Calculated properties

[PBE+D3(BJ)] ordered Mg₀.₇₅Zn₀.₂₅O (space group Pm3̄m), applied [001]–[110] shear of +2.4%: frequency of the lowest Γ-point optical mode (negative values denote imaginary frequencies) = 182.9 cm-1
[PET-OMat-S (machine-learned potential)] In3GaAl2N6 (space group P3m1): frequency of the lowest Γ-point optical mode (negative values denote imaginary frequencies) = 56.49 cm-1
[MACE-MPA-0+D3(BJ) (machine-learned potential)] 2H-GaSb: frequency of the lowest Γ-point optical mode (negative values denote imaginary frequencies) = 44.95 cm-1
[PET-MAD-S 1.6 (machine-learned potential)] ordered TaSe₁.₅S₀.₅, sheet: frequency of the lowest Γ-point optical mode (negative values denote imaginary frequencies) = 81.37 cm-1
[SevenNet-l3i5 (machine-learned potential)] Al₃InSb₂As₂ (space group Pmm2): frequency of the lowest Γ-point optical mode (negative values denote imaginary frequencies) = 44.46 cm-1
[PBEsol] InN, (112̄0) in-plane biaxial strain of +1%: frequency of the lowest Γ-point optical mode (negative values denote imaginary frequencies) = 82.50 cm-1
[LDA] Zn2SeTe (space group P3m1): frequency of the lowest Γ-point optical mode (negative values denote imaginary frequencies) = 45.36 cm-1
[PBE+D3(BJ)] trigonal Te (space group P3121), +1% biaxial strain in the (10-10) plane: frequency of the lowest Γ-point optical mode (negative values denote imaginary frequencies) = 78.25 cm-1
[PBEsol] NiAl₂ (space group Immm), (001) in-plane biaxial strain of -2.4%: frequency of the lowest Γ-point optical mode (negative values denote imaginary frequencies) = 209.6 cm-1
[PBEsol] InGaZnO₄ (space group R3m): frequency of the lowest Γ-point optical mode (negative values denote imaginary frequencies) = 86.48 cm-1
[PET-OMat-S (machine-learned potential)] AgNiAsI (space group R3m): frequency of the lowest Γ-point optical mode (negative values denote imaginary frequencies) = 53.26 cm-1
[MACE-MPA-0 (machine-learned potential)] PbAl2SnO6 (space group I-42m): frequency of the lowest Γ-point optical mode (negative values denote imaginary frequencies) = -239.9 cm-1